Computed values

| Crystal | Symmetry | Functional | ΔHf [eV/atom] |
|---|---|---|---|
| rhombohedral ordered ZnS₀.₂Se₀.₈ | R3m, no. 160 | DFT (LDA) | -0.7 |
| orthorhombic SnZn₂CdSr | Imm2, no. 44 | DFT-HSE06 | -0.3 |